Calculations on Sc3In2YN6 in P-3m1 with r²SCAN yield a reciprocal of the direction-averaged inverse hole effective mass of 0.437 mₑ. With PET-OMAD-S (machine-learned potential), we obtain for AlHf2C in R3m an elastic modulus C44 of 79.05 GPa, a polycrystalline Poisson's ratio ν (Hill average) of 0.229, a longitudinal sound speed in the polycrystalline material of 4.840 km/s, a polycrystalline transverse sound velocity of 2.869 km/s and a Debye temperature derived from elastic moduli of 373.0 K. With HISS, we obtain for MoRh2Zn in P4/mmm a softest optical mode frequency at q = 0 (negative if unstable) of 140.9 cm⁻¹. Calculations on ordered In0.5Ga0.5N in R-3m with PBEsol (remark: without LO-TO splitting) yield an ω_max(Γ) of 565 cm⁻¹. Calculations on ScLuAs2O8 in I-4m2 with PBEsol yield a G_Hill of 67.57 GPa, an E_Hill of 176.1 GPa, an elastic modulus C11 of 253.6 GPa, an elastic modulus C12 of 50.35 GPa and an elastic modulus C13 of 105.2 GPa. Calculations on AlB2 in P6/mmm with r2SCAN+D3(BJ)-ATM yield a volume per atom of 8.4 Å^3/atom. Calculations on RbB2NbO6 in R-3 (on the lattice of KB2NbO6) with N12 yield a softest optical mode frequency at q = 0 (negative if unstable) of 89.01 cm⁻¹, an average electronic part of the relative permittivity of 3.561, a directionally averaged long-wavelength refractive index of 1.887 and a Δn (ne − no) of -0.340. In the lab, unstrained RbB2NbO6 (phase not stated) shows a refractive index of 1.757 (at 589 nm, least principal value). With LDA, we obtain for SnScMg2 in P4/mmm (at 2 GPa) a volume per atom of 20.1 Å^3/atom. With LDA, we obtain for Zn4NiCa in P-6m2 an electronic density of states near the Fermi level (within about 0.2 eV) of 0.490 states/eV per atom. With HSE06, we obtain for Pd3NaB in P6/mmm a softest optical mode frequency at q = 0 (negative if unstable) of 79.86 cm⁻¹. Calculations on B2PSb in R3m with HSE06 yield a computed bandgap of 0.98 eV. Calculations on La2BaSe3 in P-3m1 with r²SCAN yield a c-axis resistivity–mean free path product of 48.67 10⁻¹⁶ Ω m². Calculations on ordered HgTeSe1.5S0.5 in Cm (+1.5% biaxial strain in the (001) plane, other dimensions held) with r2SCAN+D3(BJ) yield a strain energy Es of 4.072 meV/atom and a direction-averaged in-plane stress σip (positive for tension) of 1.550 GPa. Calculations on WMoGa in I4mm with r²SCAN yield a basal-plane resistivity scaling figure of merit (ρ0λ) of 9.938 10⁻¹⁶ Ω m² and a c-axis resistivity–mean free path product of 7.736 10⁻¹⁶ Ω m². Calculations on CrVNb4C2N4 in Cm with HSE06 yield a computed bandgap of 0.00 eV. With rev-vdW-DF2, we obtain for ScCaS2 in R-3m a volume per atom of 19.7 Å^3/atom.